Computed values

Task: estimate the r2SCAN+rVV10 result for MoSi2O6 [C2/m] (no spin).
Answer: average volume per atom 12.2 A^3/atom

Task: estimate the r2SCAN+rVV10 result for rocksalt aluminium phosphide [Fm-3m].
Answer: average volume per atom 16.0 A^3/atom

Task: estimate the r2SCAN+rVV10 result for SrInRuO5 [C2/c].
Answer: average volume per atom 14.5 A^3/atom

Task: estimate the r2SCAN meta-GGA result for TaMoMn4 [P63mc] (spin polarization neglected).
Answer: average volume per atom 12.5 A^3/atom

Task: estimate the r2SCAN+rVV10 result for CaLaThB3N6 [P-1].
Answer: average volume per atom 12.2 A^3/atom

Q: What does r2SCAN+rVV10 give for ScBi3As4 [Pc]?
A: The average volume per atom is 26.4 A^3/atom.

Task: estimate the r2SCAN meta-GGA result for Ni4BiAs3 [Cmcm].
Answer: average volume per atom 15.4 A^3/atom

Task: estimate the r2SCAN meta-GGA result for ZnZrN [Pbcm].
Answer: average volume per atom 12.8 A^3/atom

Q: What does r2SCAN+rVV10 give for Sn3Sb4 [P-43m]?
A: The average volume per atom is 34.2 A^3/atom.

Task: estimate the r2SCAN meta-GGA result for HoMnFeSiC [C2/m].
Answer: average volume per atom 13.6 A^3/atom

Task: estimate the r2SCAN meta-GGA result for HfSnSe3 [Pnma].
Answer: average volume per atom 28.1 A^3/atom

Task: estimate the r2SCAN+rVV10 result for Cu2ZnSnO4 [P2/c].
Answer: average volume per atom 12.3 A^3/atom

Task: estimate the r2SCAN meta-GGA result for Zr7C2 [P63/mmc].
Answer: average volume per atom 19.5 A^3/atom

Q: What does r2SCAN meta-GGA give for Mn2MoGe [I4/mmm]?
A: The average volume per atom is 14.2 A^3/atom.

Q: What does r2SCAN meta-GGA give for SmAgUO5 [P21/c]?
A: The average volume per atom is 14.7 A^3/atom.

Task: estimate the r2SCAN meta-GGA result for KTmAgO2 [P3].
Answer: average volume per atom 16.2 A^3/atom

Task: estimate the r2SCAN+rVV10 result for Al2S3 [R3m] (no spin).
Answer: average volume per atom 19.5 A^3/atom

Q: What does r2SCAN+rVV10 give for Zn3HfS5 [P3m1]?
A: The average volume per atom is 20.6 A^3/atom.

Task: estimate the DFT (PBEsol) result for Y3Zr3CoSb2 [P-62m].
Answer: average volume per atom 23.3 A^3/atom

Task: estimate the r2SCAN+rVV10 result for Ni3GeS5 [P-3m1].
Answer: average volume per atom 16.3 A^3/atom

Q: What does r2SCAN+U give for CaMnO(SeO3) [P212121]?
A: The average volume per atom is 15.0 A^3/atom.

Task: estimate the r2SCAN meta-GGA result for MnCuPo2 [P4/nmm].
Answer: average volume per atom 28.6 A^3/atom

Q: What does r2SCAN meta-GGA give for Co5Ge [R32]?
A: The average volume per atom is 11.1 A^3/atom.

Task: estimate the r2SCAN meta-GGA result for NdInSiO5 [C2/c] (spin polarization neglected).
Answer: average volume per atom 13.5 A^3/atom